Simulation summary

clean monoclinic HfO2(001) surface, surface Hf atom (bonded to 4 O, and to 2 O of the adsorbate; 0.7 Å below the adsorbate-free surface's top heavy atom) beside reacted hexafluoroacetylacetone (enol) (split into C5HF6O2 (on Hf and O) and H (on O)), at a coverage of 0.95/nm²
functional: PBEsol ΔSCF on r2SCAN+rVV10 geometries
remark: its lab check passed, but had no case like this; the surface is metastable, as it has a lower form; other products may be lower; less sure for a transition metal in a compound
core-level Hf 4f7/2 binding-energy shift (relative to the substrate's own line): -0.24 eV